DFT results

Boltzmann equation in the hybrid HSE06 run on wurtz-stannite Ag2CdSiS4 finished: κC/(κP + κC) at room temperature (phonon BTE, HSE06) = 11.98 %, max-to-min anisotropy ratio of the phonon thermal conductivity at room temperature from HSE06 BTE calculations = 1.32, min. principal κL (300 K, BTE, HSE06) = 0.89 W/mK, mode-averaged relative phonon linewidth ⟨Γ/ω⟩ (HSE06 + BTE, 300 K) = 4.27 %, directionally averaged HSE06 κL at room temperature = 1.07 W/mK